Simulation summary

When InBS3 (space group Cc) is calculated with r2SCAN+rVV10, the average volume per atom is 18.8 Å³ per atom.